Calculated properties

formula; space group; system; functional; remark; result
Al(N(CH3)2)(acac) adsorbed on Al/Co-terminated CoAl(110); -; acac: acetylacetonate; r2SCAN+rVV10//rev-vdW-DF2; "the same calculation in rev-vdW-DF2 missed its lab check; the slab's lower magnetic state isn't used"; formation energy (against Al(s), CH4(g), H2O(g), NH3(g) and H2(g)) 3.53 eV
splitting of adsorbed O2 into 2 adsorbed oxygen atoms on the ruthenium (0001) surface bearing 1.9 acetylacetonate groups per square nanometer; -; 1.59 nm² cell, acac: acetylacetonate; harmonic transition-state theory on rev-vdW-DF2; "this method missed its lab check on clean surfaces' barriers; an adsorbed state may be short-lived; no saddle, as the path falls straight to the products"; "log10 of the forward rate constant in s⁻¹ (200 °C) 10.5; log10 of the forward rate constant in s⁻¹ (300 °C) 10.9; log10 of the forward rate constant in s⁻¹ (400 °C) 11.2"
intermetallic Hf9Ni11; I4/m; geometry optimized at the r²SCAN level; LAK + Boltzmann transport with a constant mean free path; not checked against measurements; "transverse orbital magnetoresistance Δρ/ρ (averaged over three axes, with field times mean free path at 100 T nm) 4.3 %; transverse orbital magnetoresistance Δρ/ρ (averaged over three axes, with field times mean free path at 1000 T nm) 110 %; longitudinal orbital magnetoresistance Δρ/ρ (averaged over three axes, with field times mean free path at 100 T nm) 2.1 %; longitudinal orbital magnetoresistance Δρ/ρ (averaged over three axes, with field times mean free path at 1000 T nm) 33 %"
bare cubic TaN(100), distorted; -; "reaction BuPO3H2 → O2P(OH)Bu* + H* (by O-H scission, on the surface's metal atoms; BuPO3H2 = butylphosphonic acid), 1.54 nm² cell"; rev-vdW-DF2//r2SCAN+rVV10; "r2SCAN+rVV10 missed its lab check on barriers; a structure isn't fully relaxed; its electronic state is in doubt; the ideal slab's distortion is peculiar to this cell"; transition-state energy (relative to the separated reactants) -1.65 eV
gaseous PCl2(NEtMe)⁺; -; doublet, cation of: dichloro(ethylmethylamino)phosphine; ωB97X-D3(BJ); the ion is at best metastable; zero-point energy 3.163 eV
adsorbed InCl3 on bare Mo(110); -; coverage 0.89 per nm², reacted: split into In (on Mo) and 3 × Cl (on Mo), 3 In-Cl bonds opened; r2SCAN+rVV10; -; nonlocal dispersion term of the adsorption energy -0.72 eV
V_O defect in amorphous In-Ga oxide, In/Ga = 1/1; -; -; HISS; "a learned potential made the glass; not checked against measurements; some of its traps are shallow in r2SCAN, and may ionise in a larger cell"; "standard deviation over sites of the transition level (+2/0) 0.47 eV; standard deviation over sites of the transition level (+2/0, after any downhill hop at each charge) 0.45 eV; standard deviation over sites of the transition level (+2/0, with both charges kept at one site) 0.39 eV"
bare W(110) surface; -; "trimethylaluminium adsorbed on a full inhibitor layer of bis(dimethylamino)dimethylsilane (bound by SiMe2(NMe2)2 → SiC4H12N* + C2H6N*; 1.3 per nm²), slab cell with a surface area of 1.48 nm²"; transition-state theory on r2SCAN+rVV10; "not checked against measurements; with estimated vibrations"; "Arrhenius activation energy of molecular desorption (250 °C) 0.45 eV; log10 of the prefactor of molecular desorption in s⁻¹ (250 °C) 15.9; log10 of the rate constant of molecular desorption in s⁻¹ (150 °C) 10.5; log10 of the rate constant of molecular desorption in s⁻¹ (250 °C) 11.6; log10 of the rate constant of molecular desorption in s⁻¹ (350 °C) 12.3"